DFT results

gas-phase dissociative electron attachment e⁻ + AlMe2I → AlMeI + CH3⁻
functional: CCSD(T)//ωB97X-D3(BJ)
remark: not checked against measurements
thermodynamic energy threshold E_thr at 0 K: 3.43 eV

the gas-phase dissociative electron attachment e⁻ + Ru(acac)2(CO)2 → Ru(acac)(CO)2⁻ + acac, acac: acetylacetonato
functional: ωB97M-V//ωB97X-D3(BJ)
remark: not checked against measurements
thermodynamic energy threshold E_thr at 0 K: 1.45 eV

gas-phase dissociative ionization e⁻ + MoO2Me → Mo(O)Me⁺ + O + 2 e⁻
functional: CCSD(T)//ωB97X-D3(BJ)
remark: not checked against measurements; some of this molecule's thresholds have a large triples correction
thermodynamic energy threshold E_thr at 0 K: 14.16 eV

gas-phase dissociative electron attachment e⁻ + AlMe3(NH3) → AlMe2(NH3) + CH3⁻
functional: B2GP-PLYP-D3(BJ)//ωB97X-D3(BJ)
remark: not checked against measurements
thermodynamic energy threshold E_thr at 0 K: 3.66 eV

gas-phase dissociative ionization e⁻ + AlH(NHtBu) → AlH + NHtBu⁺ (rearranged) + 2 e⁻
functional: r2SCAN-D4//ωB97X-D3(BJ)
remark: not checked against measurements
thermodynamic energy threshold E_thr at 0 K: 8.01 eV

the gas-phase ion-pair formation e⁻ + SnF(OH)3 → SnF(OH)2⁺ + OH⁻ + e⁻
functional: PBE0-D3(BJ)//ωB97X-D3(BJ)
remark: not checked against measurements
thermodynamic energy threshold E_thr at 0 K: 10.66 eV

gas-phase electron-impact dissociative ionization PtF6 + e⁻ → F⁺ + PtF5 + 2e⁻
functional: ωB97M-V//ωB97X-D3(BJ)
remark: not checked against measurements
thermodynamic energy threshold E_thr at 0 K: 19.34 eV

gas-phase ion-pair formation e⁻ + Ir(cod) → Ir⁻ + cod⁺ + e⁻, cod: 1,5-cyclooctadiene
functional: r2SCAN-D4//ωB97X-D3(BJ)
remark: not checked against measurements
thermodynamic energy threshold E_thr at 0 K: 10.20 eV

gas-phase dissociative ionization e⁻ + HfH(NMe2)3 → Hf(NMe2)3 + H⁺ + 2 e⁻
functional: ωB97M-V//ωB97X-D3(BJ)
remark: not checked against measurements
thermodynamic energy threshold E_thr at 0 K: 17.09 eV

gas-phase DEA channel IrH(CO)3 + e⁻ → IrH(CO)2⁻ + CO
functional: r2SCAN-D4//ωB97X-D3(BJ)
remark: not checked against measurements
thermodynamic energy threshold E_thr at 0 K: 0.32 eV

electron-induced heterolytic cleavage NOI → NO⁺ + I⁻ in the gas phase
functional: PBE0-D3(BJ)//ωB97X-D3(BJ)
remark: not checked against measurements
thermodynamic energy threshold E_thr at 0 K: 7.34 eV

gas-phase dissociative ionization e⁻ + SnMeEt → SnEt⁺ + CH3 + 2 e⁻
functional: r2SCAN-D4//ωB97X-D3(BJ)
remark: not checked against measurements
thermodynamic energy threshold E_thr at 0 K: 8.96 eV

gas-phase ion-pair formation e⁻ + AcOEt → CH3CH2OCO⁺ + CH3⁻ + e⁻, parent molecule: ethyl acetate
functional: CCSD(T)//ωB97X-D3(BJ)
remark: not checked against measurements
thermodynamic energy threshold E_thr at 0 K: 10.95 eV

gas-phase dissociative ionization e⁻ + SiF(OMe)2 → SiF(OMe)⁺ + OCH3 + 2 e⁻
functional: r2SCAN-D4//ωB97X-D3(BJ)
remark: not checked against measurements
thermodynamic energy threshold E_thr at 0 K: 12.11 eV

gas-phase ion-pair formation e⁻ + AlF3(py) → AlF3⁻ + pyridine⁺ + e⁻, py: pyridine
functional: B2GP-PLYP-D3(BJ)//ωB97X-D3(BJ)
remark: not checked against measurements
thermodynamic energy threshold E_thr at 0 K: 10.07 eV

electron-impact dissociative attachment of AlBr2 gas forming AlBr and Br⁻
functional: B2GP-PLYP-D3(BJ)//ωB97X-D3(BJ)
remark: not checked against measurements
thermodynamic energy threshold E_thr at 0 K: -0.87 eV